crystal  space group  system  functional  remark  ionization potential [eV]
chalcopyrite AIS  -  (110) surface plane, film thickness 6.2 Å  DFT (PBEsol)  -  5.84
ferroelectric LN  R3c, #161  (11-20) surface plane, film thickness 7.6 Å  HSE06@PBE  -  8.28
rock-salt rubidium chloride  Fm-3m, #225  (001) surface plane, film thickness 16.3 Å  r²SCAN+D3(BJ)  -  6.34
tetragonal SrCa2F6  I4/mmm, #139  (100) surface plane, film thickness 5.9 Å  PBE+D3(BJ)  -  6.34
orthorhombic In2GaP3  Imm2, #44  (010) surface plane, film thickness 18.2 Å  DFT-LDA  -  5.20
BiAlS3  P3m1  sheet, 1 layer  DFT-LDA  doubtful  5.04
trigonal Pb2STe  P3m1, #156  (11-20) surface plane, film thickness 8.6 Å  DFT-LDA  -  4.71
rhombohedral NaYbS2  R-3m, #166  (11-20) surface plane, film thickness 7.8 Å  DFT (PBE)  4f levels left out  5.13